Crystal; System; Theory; Remark; Initial-state O 1s binding-energy shift (relative to its element's mean in the defect-free film) [eV]; Initial-state O 1s binding-energy shift (relative to the same atom without the defect) [eV]
low-density amorphous InGaZnO4 (5.24 g/cm³); "O atom (bonded to 2 In and 2 Zn; 2.84 Å from the defect) at interstitial H (charge -1; as H on metal; nearest metals In at 1.8 Å, In at 1.9 Å, Zn at 2.8 Å, Zn at 3.0 Å and Zn at 3.3 Å)"; r²SCAN; "not checked against measurements; a learned potential made the glass; usually not the lowest form at this charge; includes a lasting rearrangement of the glass; without the cell's charged background, about 0.2 eV higher per unit of positive charge; with the core hole its sign may differ"; -0.47; -0.01